First-principles data

Task: estimate the GGA-PBEsol result for TiVC$_2$ (#123).
Answer: frequency of the lowest Γ-point optical mode (negative values denote imaginary frequencies) 290.6 cm-1